DFT results

tetragonal Ti12ZnGa3 (No. 123), In(Ga) defect (site 2 of 2), 1/6 substitution; HSE; substitution energy E_sub 0.88 eV
tetragonal ordered BeSn0.5Ge0.5As2 (No. 82), Ga(Ge) defect, 1/4 substitution; r²SCAN; substitution energy E_sub -0.19 eV